Crystal; Space group; Case; Theory; Result
Ni2ZrY; P2_1/m; -; r²SCAN; "Y 4d orbital occupancy per atom 2.2; occupied Y 4d band centre relative to EF -1.91 eV; Zr 4d orbital occupancy per atom 3.2; occupied Zr 4d band centre relative to EF -2.31 eV; Ni 3d orbital occupancy per atom 8.8; occupied Ni 3d band centre relative to EF -2.08 eV"
TaCuZn2; P4/mmm; -; r²SCAN; "D(EF) with spin-orbit interaction 0.34 per eV per atom; cohesive energy with SOC 3.67 eV/atom"
Ba4S; Pm-3m; -; r2SCAN+rVV10; "shortest Ba–S distance 3.18 Å; Ba–Ba nearest-neighbor distance 4.50 Å"
RuLiRb2Cl6; P-3m1; -; r2SCAN+rVV10; "energy above the ground-state hull 0.0 meV atom⁻¹; E_coh 3.52 eV/atom; density 3.34 g cm⁻³"
GaIrEr; Pnma; -; r²SCAN; D(EF) with spin-orbit interaction 0.50 per eV per atom
Pd4CuSb2; P4/mmm; -; r²SCAN; "small-sphere absorption in water over the 400–700 nm range 30 μm²/μm³; small-sphere absorption in water over the 700–1350 nm range 4.9 μm²/μm³"
Sn4AuSb2; C2/m; -; r2SCAN+rVV10; "bare intraband plasma frequency ħω_p 5.01 eV; minimum Drude plasma frequency over polarization directions 3.34 eV; energy of the lowest plasmon mode 13.98 eV; plasmonic figure of merit −ε′/ε″ at 633 nm 0.28; percentage of solar radiation absorbed by an opaque slab 34 %; daylight transmission at 10 nm thickness 19 %"
Co12LaB6; R-3m; -; r²SCAN; "magnitude of CQ(B) 0.651 MHz; highest B NQR frequency 0.345 MHz"
Ca2Ag2RbF7; C2/m; -; r²SCAN; theoretical band gap 2.07 eV
Pd3IrSc4; P4/mmm; 193Ir Mössbauer parameters; r²SCAN; Ir isomer shift relative to Ir metal 1.33 mm/s
Sn3AgSr2; Cm; -; r²SCAN; "second-order elastic constant C44 16.2 GPa; second-order elastic constant C55 16.9 GPa; second-order elastic constant C66 12.3 GPa; second-order elastic constant C15 -5.6 GPa; second-order elastic constant C25 13.2 GPa; second-order elastic constant C35 0.8 GPa"
VBO4; I-4; -; r²SCAN; "principal component of the electric field gradient at the vanadium site -1.33 ×10²¹ V/m²; electric field gradient asymmetry η at the vanadium nucleus 0.00; magnitude of CQ(V) 1.67 MHz; highest V NQR frequency 0.359 MHz; principal component of the electric field gradient at the boron site -0.035 ×10²¹ V/m²; electric field gradient asymmetry η at the boron nucleus 0.00"
Fe5NbTi4; P4/mmm; -; r²SCAN; "principal component of the electric field gradient at the niobium site 1.70 ×10²¹ V/m²; electric field gradient asymmetry η at the niobium nucleus 0.83; magnitude of CQ(Nb) 13.2 MHz; highest Nb NQR frequency 2.07 MHz"
Al2YbCl8; I4_1/acd; -; r2SCAN+rVV10; "Cl 3p orbital occupancy per atom 5.4; barycentre of the filled part of the Cl 3p band referenced to the valence band edge Ev -6.02 eV"
ZrNp2Cs2Se6; C2/m; -; r2SCAN+rVV10; "magnitude of the Np spin magnetic moment with spin-orbit coupling 3.54 μ_B; spin contribution to the total magnetic moment with SOC 7.75 μB per formula unit"
GaVTi2C; P4/mmm; -; r²SCAN; "shortest V–C distance 1.98 Å; shortest Ti–C distance 2.08 Å; shortest Ti–Ga distance 2.87 Å"